Calculated properties

Q: What does DFT-r2SCAN give for neutral Ru_Sc (next to 4 Ir and 4 Ru) in IrRu2Sc3 (space group P4/mmm) (24-atom cell)?
A: The average outward breathing displacement of the defect's nearest neighbours is -0.061 angstrom and the displacement d_max of the most displaced host atom is 0.074 angstrom.